GeC3Si4O16 [C2, no. 5] was studied in PBEsol (remark: doubtful: it includes the strain energy of another functional's geometry), where its ΔH_mix relative to GeSiO4 (C2221) and CSiO4 (C2221) equals 16.33 meV per atom.